{"formula": "tetragonal ClO4Sb2Sc", "sg": "P4/mmm, #123", "xc": "r2SCAN", "remark": "without LO-TO splitting", "ω_max(Γ) [cm⁻¹]": 595}
{"formula": "γ-CuTi", "sg": "P4/nmm, #129", "case": "(110)-plane biaxial strain: -3%", "xc": "PBEsol", "remark": "without LO-TO splitting", "ω_max(Γ) [cm⁻¹]": 330}
{"formula": "triclinic BiBr5IInRb2", "sg": "P1, #1", "case": "same cell size and shape as K2InBiIBr5", "xc": "PBEsol", "remark": "without LO-TO splitting", "ω_max(Γ) [cm⁻¹]": 147}
{"formula": "monoclinic lutetium tantalate (LuTaO4)", "sg": "P2/c, #13", "xc": "MACE-MPA-0 (machine-learned potential)", "remark": "without LO-TO splitting", "ω_max(Γ) [cm⁻¹]": 790}
{"formula": "rhombohedral Mo2O6TaTi", "sg": "R3, #146", "case": "same cell size and shape as TiVMo2O6", "xc": "CHGNet 0.3.0 (machine-learned potential)", "remark": "doubtful: it relaxed to a cell whose proportions differ from the given one's by over 8%; without LO-TO splitting", "ω_max(Γ) [cm⁻¹]": 498}
{"formula": "rhombohedral LiNbO6Sc2", "sg": "R3, #146", "case": "(0001)-plane biaxial strain: +1.5%", "xc": "PBEsol", "remark": "without LO-TO splitting", "ω_max(Γ) [cm⁻¹]": 707}
{"formula": "orthorhombic K2Se2Zn", "sg": "Ibam, #72", "case": "same cell size and shape as K2ZnTe2", "xc": "r2SCAN", "remark": "without LO-TO splitting", "ω_max(Γ) [cm⁻¹]": 194}
{"formula": "orthorhombic AsGeSe", "sg": "Pnna, #52", "xc": "PET-MAD-S 1.6+D3(BJ) (machine-learned potential)", "remark": "without LO-TO splitting", "ω_max(Γ) [cm⁻¹]": 313}
{"formula": "TaSnS3Se", "sg": "P3m1", "xc": "r2SCAN+D3(BJ)", "remark": "without LO-TO splitting", "ω_max(Γ) [cm⁻¹]": 375}
{"formula": "RbCo2P2", "sg": "I4/mmm", "case": "on the lattice of CsCo2P2", "xc": "PBEsol", "remark": "without LO-TO splitting", "ω_max(Γ) [cm⁻¹]": 393}
{"formula": "Ca2AgIn", "sg": "P4/mmm", "xc": "PET-MAD-S 1.6 (machine-learned potential)", "remark": "without LO-TO splitting", "ω_max(Γ) [cm⁻¹]": 175}
{"formula": "CdGaSbTe", "sg": "R3m", "xc": "PBEsol", "remark": "without LO-TO splitting", "ω_max(Γ) [cm⁻¹]": 207}